First-principles data

Within rev-vdW-DF2, SiClCH3/Cu(111) is found to have a minimum bond length from adsorbed-species silicon to surface copper of 2.30 Å, a C–H bond length in the adsorbate of 1.10 Å, a C–Si bond length in the adsorbate of 1.88 Å and a Si–Cl bond length in the adsorbate of 2.13 Å.